Computed values

Ti substituting for Zr in ZrPtGe (F-43m) (1 in 8) was studied in PET-OMat-S (machine-learned potential), where its substitutional energy equals 0.53 eV.
Within RPBE+D3, a germanium substitutional on carbon (Ge_C) in CO₂ (P3₁21) (on 1 of 9 sublattice sites) (remark: doubtful: it includes the strain energy of another functional's geometry) is found to have a substitutional energy of -2.05 eV.
A silver substitutional on zinc (Ag_Zn) (site 3 of 3) in ordered Mg₀.₄Zn₀.₆Te (Cm) (on 1 of 9 sublattice sites) was studied in DFT-LDA (remark: doubtful: it includes the strain energy of another functional's geometry), where its substitutional energy equals 1.30 eV.
Within PET-OMat-S+D3(BJ) (machine-learned potential), Al substituting for Si (site 1 of 2) in 4H-SiC (P63mc) (1 in 16) is found to have a substitutional energy of 1.61 eV.
An iron substitutional on gallium (Fe_Ga) (next to 4 P) in Ga₃P₂As (P3m1) (on 1 of 12 sublattice sites) was studied in MACE-MPA-0 (machine-learned potential), where its substitutional energy equals 1.50 eV.
Within MACE-MPA-0 (machine-learned potential), a nickel substitutional on manganese (Ni_Mn) in MnTe (P6₃/mmc) (on 1 of 18 sublattice sites) is found to have a substitutional energy of 0.16 eV.
Within DFT-LDA, a germanium substitutional on tin (Ge_Sn) in ilmenite-type ZnSnO₃ (on 1 of 8 sublattice sites) (remark: doubtful: it includes the strain energy of another functional's geometry) is found to have a substitutional energy of -0.47 eV.
An antimony substitutional on tin (Sb_Sn) in TiSnSe₄ (P3m1) (on 1 of 4 sublattice sites) was studied in SevenNet-0+D3(BJ) (machine-learned potential), where its substitutional energy equals 0.57 eV.
P substituting for Te (next to 3 W) in WMoS2Te2 (P3m1) (1 in 8) was studied in MACE-MPA-0+D3(BJ) (machine-learned potential), where its substitutional energy equals -0.42 eV.
Within DFT (PBEsol), a hafnium substitutional on niobium (Hf_Nb) in ordered Ta₀.₅Nb₀.₅P₂ (Cm) (on 1 of 6 sublattice sites) is found to have a substitutional energy of 0.01 eV.
Within r2SCAN meta-GGA, a phosphorus substitutional on oxygen (P_O) (site 4 of 8) in HfZrTi₂O₈ (Pmm2) (on 1 of 16 sublattice sites) (remark: doubtful: it includes the strain energy of another functional's geometry) is found to have a substitutional energy of 8.25 eV.
Within DFT (PBEsol), Te substituting for Se in Cu2ZnSnSe4 (I-42m) (1 in 20) (remark: doubtful: it includes the strain energy of another functional's geometry) is found to have a substitutional energy of 0.55 eV.
Within TPSS, a molybdenum substitutional on niobium (Mo_Nb) in TaNbO₅ (Pm) (on 1 of 4 sublattice sites) (remark: doubtful: it includes the strain energy of another functional's geometry) is found to have a substitutional energy of 2.48 eV.
A gallium substitutional on germanium (Ga_Ge) in rhombohedral CsGeBr₃ (R3m) (on 1 of 7 sublattice sites) was studied in DFT (PBEsol), where its substitutional energy equals -0.02 eV.
Within DFT (PBEsol), a copper substitutional on zinc (Cu_Zn) in B1 ZnO (on 1 of 16 sublattice sites) is found to have a substitutional energy of 2.05 eV.
An arsenic substitutional on nitrogen (As_N) in ordered Sc₀.₂₅In₀.₇₅N (P4̄3m) (on 1 of 16 sublattice sites) was studied in DFT (PBEsol), where its substitutional energy equals 1.30 eV.
Within MACE-MPA-0 (machine-learned potential), a bromine substitutional on chlorine (Br_Cl) in rocksalt NaCl (on 1 of 16 sublattice sites) is found to have a substitutional energy of 0.45 eV.
Within DFT (PBE), an indium substitutional on cadmium (In_Cd) in CdZn₂O₃ (P3m1) (on 1 of 4 sublattice sites) is found to have a substitutional energy of -0.89 eV.
Within DFT (PBEsol), Zn substituting for Al in In3AlO6 (R3) (1 in 4) (remark: doubtful: it includes the strain energy of another functional's geometry) is found to have a substitutional energy of 5.79 eV.
Within MACE-MPA-0 (machine-learned potential), Br substituting for Se in HfTiSe2Te2 (P2/m) (1 in 8) (remark: doubtful: it includes the strain energy of another functional's geometry) is found to have a substitutional energy of -0.30 eV.
An arsenic substitutional on phosphorus (As_P) in MoP (P3m1) (on 1 of 18 sublattice sites) was studied in PET-MAD-S 1.6 (machine-learned potential), where its substitutional energy equals 0.95 eV.
Within DFT (PBE), antimony at a substitutional site (Sb_Se) in Se (P3₁21) (on 1 of 27 sublattice sites) (remark: doubtful: it includes the strain energy of another functional's geometry) is found to have a substitutional energy of -0.14 eV.
Within MACE-MPA-0 (machine-learned potential), an aluminum substitutional on gallium (Al_Ga) in PtHg₂GaPb₂ (R3̄m) (on 1 of 4 sublattice sites) is found to have a substitutional energy of 0.19 eV.
A cadmium substitutional on lithium (Cd_Li) (9-fold site) in hexagonal Li₃Sb (on 1 of 18 sublattice sites) was studied in r²SCAN+rVV10, where its substitutional energy equals 1.52 eV.